Computed values

Compound; Symmetry; Theory; Result
Mo8Hf3Sc; R3m; r²SCAN; (ρλ)_max (worst transport axis) 14.7 ×10⁻¹⁶ Ω m²
Ga2InZr; P4/mmm; r²SCAN; (ρλ)_max (worst transport axis) 12.0 ×10⁻¹⁶ Ω m²
IrSr3N3; P63/m; r²SCAN; "(ρλ)_max (worst transport axis) 120 ×10⁻¹⁶ Ω m²; current spin polarization -25 %"
Ga2Mg3La; C2/m; r²SCAN; (ρλ)_max (worst transport axis) 30.3 ×10⁻¹⁶ Ω m²
Ag3GeCl2F6; C2/m; r²SCAN; "(ρλ)_max (worst transport axis) 148 ×10⁻¹⁶ Ω m²; current spin polarization -73 %"
Pd9Mg2Y; R-3m; r²SCAN; (ρλ)_max (worst transport axis) 17.1 ×10⁻¹⁶ Ω m²
Y2Mo3Ge4; P21/c; r²SCAN; (ρλ)_max (worst transport axis) 66.5 ×10⁻¹⁶ Ω m²
AgPtMg; C2/m; r²SCAN; (ρλ)_max (worst transport axis) 12.5 ×10⁻¹⁶ Ω m²
InPt3Rh; Cmcm; r²SCAN; (ρλ)_max (worst transport axis) 44.2 ×10⁻¹⁶ Ω m²
Ni3InSn5; C2/m; r²SCAN; (ρλ)_max (worst transport axis) 24.4 ×10⁻¹⁶ Ω m²
Al6Ga12Mg; R-3; r²SCAN; (ρλ)_max (worst transport axis) 8.37 ×10⁻¹⁶ Ω m²
Ni6CuZn; P-6m2; r²SCAN; "(ρλ)_max (worst transport axis) 9.12 ×10⁻¹⁶ Ω m²; current spin polarization 54 %"
Rh5Hf2Ge; Pbam; r²SCAN; (ρλ)_max (worst transport axis) 42.5 ×10⁻¹⁶ Ω m²
NbHfGe; Pnma; r²SCAN; (ρλ)_max (worst transport axis) 27.5 ×10⁻¹⁶ Ω m²
La2Pt4InGa3; P-4m2; r²SCAN; (ρλ)_max (worst transport axis) 28.8 ×10⁻¹⁶ Ω m²
Ni4Ti2HfAs4; Pm; r²SCAN; (ρλ)_max (worst transport axis) 166 ×10⁻¹⁶ Ω m²
AgHf2N; Cmcm; r²SCAN; (ρλ)_max (worst transport axis) 41.8 ×10⁻¹⁶ Ω m²
In4Ag; I4/m; r²SCAN; (ρλ)_max (worst transport axis) 9.04 ×10⁻¹⁶ Ω m²
Ta4C2SbP; P-6m2; r²SCAN; (ρλ)_max (worst transport axis) 13.6 ×10⁻¹⁶ Ω m²
Ti5Rh6Sn; Immm; r²SCAN; (ρλ)_max (worst transport axis) 77.0 ×10⁻¹⁶ Ω m²
ordered YPd2In0.5Ga1.5; P-4m2; r²SCAN; (ρλ)_max (worst transport axis) 19.9 ×10⁻¹⁶ Ω m²
Co10HfSc; Pmmm; r²SCAN; "(ρλ)_max (worst transport axis) 13.1 ×10⁻¹⁶ Ω m²; current spin polarization 58 %"
In4Ag6Ba; P-6; r²SCAN; (ρλ)_max (worst transport axis) 15.9 ×10⁻¹⁶ Ω m²
IrFeSrP2; I-4m2; r²SCAN; (ρλ)_max (worst transport axis) 27.8 ×10⁻¹⁶ Ω m²
PtRhCaSi2; I-4m2; r²SCAN; (ρλ)_max (worst transport axis) 15.7 ×10⁻¹⁶ Ω m²
In2CdMg3Gd2La; Amm2; r²SCAN; (ρλ)_max (worst transport axis) 97.7 ×10⁻¹⁶ Ω m²
Ta2Ti3B6; Cmmm; r²SCAN; (ρλ)_max (worst transport axis) 25.7 ×10⁻¹⁶ Ω m²
CuHoAs2; P4/nmm; r²SCAN; (ρλ)_max (worst transport axis) 281 ×10⁻¹⁶ Ω m²
Rh5IrZn6; Cmmm; r²SCAN; (ρλ)_max (worst transport axis) 8.36 ×10⁻¹⁶ Ω m²
InMgSm; P-62m; r²SCAN; (ρλ)_max (worst transport axis) 175 ×10⁻¹⁶ Ω m²
MoPd5Zn4; P4/mmm; r²SCAN; (ρλ)_max (worst transport axis) 17.7 ×10⁻¹⁶ Ω m²
InCoY2; P4/mmm; r²SCAN; "(ρλ)_max (worst transport axis) 33.5 ×10⁻¹⁶ Ω m²; current spin polarization 38 %"